{"compound": "sodium thioarsenate(001) surface", "space_group": "P-42_1c, tetragonal", "system": "7.2 Å film", "method": "rev-vdW-DF2", "remark": "doubtful: it includes the strain energy of another functional's geometry", "surface energy γ [J/m^2]": 0.41}
{"compound": "AlGaScN3(110) surface", "space_group": "I4mm, tetragonal", "system": "6.5 Å film", "method": "CHGNet 0.3.0 (machine-learned potential)", "surface energy γ [J/m^2]": 0.36}
{"compound": "In2GaAs3", "space_group": "P3m1", "system": "(11-20) surface, 8.4 Å film", "method": "r2SCAN meta-GGA", "remark": "doubtful: it includes the strain energy of another functional's geometry", "surface energy γ [J/m^2]": 0.56}
{"compound": "FeCoSi4", "space_group": "R-3m", "system": "(11-20) surface, 3.8 Å film", "method": "DFT (PBEsol)", "remark": "doubtful: it includes the strain energy of another functional's geometry", "surface energy γ [J/m^2]": 1.81}
{"compound": "FeSbAs", "space_group": "Pmn21", "system": "(100) surface, 7.5 Å film", "method": "DFT-LDA", "remark": "doubtful: it includes the strain energy of another functional's geometry", "surface energy γ [J/m^2]": 1.49}
{"compound": "PdCo2", "space_group": "P63/mmc", "system": "(10-10) surface, 14.5 Å film", "method": "DFT (PBEsol)", "remark": "doubtful: it includes the strain energy of another functional's geometry", "surface energy γ [J/m^2]": 2.51}
{"compound": "ordered Mg0.5Zn0.5S0.5Se0.5(11-20) surface", "space_group": "P3m1, trigonal", "system": "8.1 Å film", "method": "r2SCAN meta-GGA", "surface energy γ [J/m^2]": 0.41}
{"compound": "InAuO2(10-10) surface", "space_group": "R-3m, rhombohedral", "system": "4.8 Å film", "method": "SevenNet-l3i5 (machine-learned potential)", "surface energy γ [J/m^2]": 1.10}
{"compound": "RuSrBaO4(100) surface", "space_group": "I4mm, tetragonal", "system": "9.7 Å film", "method": "DFT (PBEsol)", "surface energy γ [J/m^2]": 1.11}
{"compound": "SnTiSr2O6(100) surface", "space_group": "I4/m, tetragonal", "system": "5.7 Å film", "method": "rigid-ion Morse (force field)", "remark": "doubtful", "surface energy γ [J/m^2]": 1.43}
{"compound": "Cu2SrGe2(100) surface", "space_group": "I4/mmm, tetragonal", "system": "8.4 Å film", "method": "SevenNet-l3i5 (machine-learned potential)", "surface energy γ [J/m^2]": 0.78}
{"compound": "Sn2CuAu(10-10) surface", "space_group": "P-3m1, trigonal", "system": "3.7 Å film", "method": "PET-OMAD-S (machine-learned potential)", "surface energy γ [J/m^2]": 0.66}
{"compound": "ordered GaAs0.5Sb0.5(11-20) surface", "space_group": "R3m, rhombohedral", "system": "8.3 Å film", "method": "DFT (PBE)", "remark": "doubtful: it includes the strain energy of another functional's geometry", "surface energy γ [J/m^2]": 0.41}
{"compound": "L10 ZnNi(110) surface", "system": "5.8 Å film", "method": "DFT (PBE)", "surface energy γ [J/m^2]": 1.55}
{"compound": "AlCuNi(11-20) surface", "space_group": "P3m1, trigonal", "system": "4.0 Å film", "method": "DFT (PBEsol)", "surface energy γ [J/m^2]": 1.83}
{"compound": "NbTa2C3(001) surface", "space_group": "Immm, orthorhombic", "system": "9.4 Å film", "method": "PET-OMat-S (machine-learned potential)", "surface energy γ [J/m^2]": 2.91}
{"compound": "hexagonal Na3P", "space_group": "P63/mmc", "system": "(0001) surface, 17.5 Å film", "method": "r2SCAN meta-GGA", "remark": "doubtful: it includes the strain energy of another functional's geometry", "surface energy γ [J/m^2]": 0.38}
{"compound": "Al2NiMn(110) surface", "space_group": "P4/mmm, tetragonal", "system": "5.9 Å film", "method": "DFT-LDA", "remark": "doubtful: it includes the strain energy of another functional's geometry", "surface energy γ [J/m^2]": 2.25}
{"compound": "NiH", "space_group": "Fm-3m", "system": "(110) surface, 6.5 Å film", "method": "PET-OMat-S (machine-learned potential)", "surface energy γ [J/m^2]": 1.52}
{"compound": "Ge3C", "space_group": "P3m1", "system": "(11-20) surface, 5.4 Å film", "method": "DFT-LDA", "surface energy γ [J/m^2]": 0.62}
{"compound": "IrCu5Al4", "space_group": "C2/m", "system": "(010) surface, 6.0 Å film", "method": "r2SCAN meta-GGA", "remark": "doubtful: it includes the strain energy of another functional's geometry", "surface energy γ [J/m^2]": 1.50}
{"compound": "θ-TaN", "space_group": "P-6m2", "system": "(11-20) surface, 7.3 Å film", "method": "WC", "remark": "doubtful: it includes the strain energy of another functional's geometry", "surface energy γ [J/m^2]": 3.67}
{"compound": "mercury sulfide(10-10) surface", "space_group": "P6_3mc, hexagonal", "system": "11.0 Å film", "method": "DFT-LDA", "surface energy γ [J/m^2]": 0.43}
{"compound": "Cu3Li(100) surface", "space_group": "I4/mmm, tetragonal", "system": "5.5 Å film", "method": "PBEsol+D3(BJ)", "remark": "doubtful: it includes the strain energy of another functional's geometry", "surface energy γ [J/m^2]": 2.02}
{"compound": "ordered Hf1.5Ti0.5CN(110) surface", "space_group": "P4mm, tetragonal", "system": "4.5 Å film", "method": "r2SCAN meta-GGA", "surface energy γ [J/m^2]": 1.78}
{"compound": "ZnLa2P2Te", "space_group": "P-6m2", "system": "(11-20) surface, 9.2 Å film", "method": "DFT (PBE)", "surface energy γ [J/m^2]": 0.56}
{"compound": "PtNi(10-10) surface", "space_group": "R-3m, rhombohedral", "system": "5.4 Å film", "method": "EAM (force field)", "surface energy γ [J/m^2]": 2.56}
{"compound": "aluminum(001) surface", "system": "8.0 Å film", "method": "DFT (PBEsol)", "surface energy γ [J/m^2]": 1.14, "lab value": "Al (Fm-3m): mean surface energy 1.08 J/m² (at the melting point)"}
{"compound": "Fe", "space_group": "Fm-3m", "system": "(111) surface, 3.9 Å film", "method": "DFT (PBE)", "remark": "doubtful", "surface energy γ [J/m^2]": 2.53, "lab value": "Fe (phase not stated): mean surface energy 1.915 J/m² (at high temperature, in vacuum or inert gas, zero creep)"}
{"compound": "θ-Al2O3", "space_group": "C2/m", "system": "(001) surface, 10.9 Å film", "method": "PBE+D3", "remark": "doubtful: it includes the strain energy of another functional's geometry", "surface energy γ [J/m^2]": 2.08, "lab value": "Al2O3 (phase not stated): mean surface energy 0.905 J/m² (face)"}
{"compound": "ordered In0.6Ga0.4As(100) surface", "space_group": "I-4m2, tetragonal", "system": "4.3 Å film", "method": "LAK", "remark": "doubtful: it includes the strain energy of another functional's geometry", "surface energy γ [J/m^2]": 0.48}
{"compound": "Bi3SbSe2Te4(010) surface", "space_group": "Cm, monoclinic", "system": "4.3 Å film", "method": "DFT (PBEsol)", "surface energy γ [J/m^2]": 0.29}